Simulation summary

Formula	System	Theory	Remark	Molecular adsorption energy (negative if bound) [eV]
amorphous WO3 with 4.1 OH/nm² (model of the native oxide on W)	tricarbonyl(trimethylenemethane)ruthenium adsorbed on a full inhibitor layer of acetic acid (bound by AcOH + OH* → C2H3O2* + H2O; 3.4 per nm²), 1.46 nm² cell	HSE06-D3(BJ)//r²SCAN+rVV10	not checked against measurements; one patch of a glass that a learned potential made	-0.87
clean Ru(0001)	RuO4 adsorbed on a full inhibitor layer of thiophene (bound by thiophene → C4H4S*; 2.5 per nm²), less one molecule per cell,, 1.57 nm² cell	rev-vdW-DF2//r²SCAN+rVV10	not checked against measurements	-3.32
clean Mo(110)	Mo(CO)6 adsorbed on a full inhibitor layer of pyridine (bound by pyridine → C5H4N* + ½ H2; 4.6 per nm²), less one molecule per cell,, 1.54 nm² cell	r²SCAN+rVV10	not checked against measurements; it binds more strongly between the inhibitors	-0.51
amorphous Al2O3 with 7.2 OH per nm²	HfCl4 adsorbed on a full inhibitor layer of aniline (bound by aniline + OH* → C6H6N* + H2O; 4.5 per nm²), 1.11 nm² cell	rev-vdW-DF2//r²SCAN+rVV10	not checked against measurements; one patch of a glass that a learned potential made; the slab has a lower form	-0.30
non-crystalline HfO2 with 6.7 surface OH groups per square nanometer	bis(cyclopentadienyl)dimethylhafnium adsorbed on a full inhibitor layer of (dimethylamino)trimethylsilane (bound by SiMe3(NMe2) + H* → SiC3H9* + C2H7N; 2.5 per nm²), 1.19 nm² cell	rev-vdW-DF2//r²SCAN+rVV10	not checked against measurements; one patch of a glass that a learned potential made	-0.65
bare TiN(100)	WF6 adsorbed on a full inhibitor layer of bis(dimethylamino)dimethylsilane (bound by SiMe2(NMe2)2 → SiC4H12N* + C2H6N*; 1.1 per nm²), less one molecule per cell,, 1.78 nm² cell	rev-vdW-DF2//r²SCAN+rVV10	not checked against measurements; its electronic state is in doubt	-3.24
a-Si3N4 with 4.3 NH2/nm² and 4.3 NH/nm²	Mo(CO)6 adsorbed on a full inhibitor layer of trichloro(propyl)silane (bound by Si(nPr)Cl3 + H* → SiC3H7Cl2* + HCl; 2.6 per nm²), 1.16 nm² cell	optB88-vdW//r²SCAN+rVV10	not checked against measurements; one patch of a glass that a learned potential made; the slab has a lower form	-0.81
non-crystalline Ta2O5 with 4.7 surface OH groups per square nanometer	bis(ethylcyclopentadienyl)ruthenium adsorbed on a full inhibitor layer of butanethiol (bound by BuSH + OH* → C4H9S* + H2O; 3.1 per nm²), less one molecule per cell,, 1.27 nm² cell	HSE06-D3(BJ)//r²SCAN+rVV10	not checked against measurements; one patch of a glass that a learned potential made; the slab has a lower form	-1.57
non-crystalline SiO2 with 4.1 surface OH groups per square nanometer	diethylzinc adsorbed on a full inhibitor layer of (dimethylamino)trimethylsilane (bound by SiMe3(NMe2) + H* → SiC3H9* + C2H7N; 2.8 per nm²), less one molecule per cell,, 1.45 nm² cell	HSE06-D3(BJ)//r²SCAN+rVV10	not checked against measurements; one patch of a glass that a learned potential made; the slab has a lower form	-0.77
Si(100)-(2×1), with one Cl on each dimer atom	aniline adsorbed, 1.18 nm² cell	HSE06-D3(BJ)//r²SCAN+rVV10	not checked against measurements	-0.41
monoclinic ZrO2(-111), hydroxylated (4.5 bridging OH per nm²)	MoO2Cl2 adsorbed on a full inhibitor layer of (dimethylamino)trimethylsilane (bound by SiMe3(NMe2) + H* → SiC3H9* + C2H7N; 3.0 per nm²), 1.33 nm² cell	rev-vdW-DF2//r²SCAN+rVV10	not checked against measurements	-0.25
clean W(110)	Mo(CO)6 adsorbed on a full inhibitor layer of pyrrole (bound by pyrrole → C4H4N* + ½ H2; 4.7 per nm²), 1.48 nm² cell	r²SCAN+rVV10	not checked against measurements	-0.68
clean Cu(111)	tetrakis(ethylmethylamido)hafnium adsorbed on a full inhibitor layer of acetic acid (bound by AcOH → C2H3O2* + ½ H2; 6.7 per nm²), 1.48 nm² cell	optB88-vdW//r²SCAN+rVV10	not checked against measurements	-0.81
a-MoO3 with 4.1 OH/nm² (Mo native oxide model)	H2O adsorbed on a full inhibitor layer of aniline (bound by aniline + OH* → C6H6N* + H2O; 2.7 per nm²), 1.46 nm² cell	HSE06-D3(BJ)//r²SCAN+rVV10	r2SCAN+rVV10 missed its lab check on layers' densities and losses; one patch of a glass that a learned potential made	-0.05
non-crystalline TiO2 with 4.1 surface OH groups per square nanometer	tetrakis(dimethylamido)titanium adsorbed on a full inhibitor layer of butanethiol (bound by BuSH + OH* → C4H9S* + H2O; 2.7 per nm²), 1.46 nm² cell	HSE06-D3(BJ)//r²SCAN+rVV10	not checked against measurements; one patch of a glass that a learned potential made	-1.61
Ge(100)-(2×1), with one H on each dimer atom	butanethiol adsorbed, 1.28 nm² cell	r²SCAN+rVV10	not checked against measurements	-0.39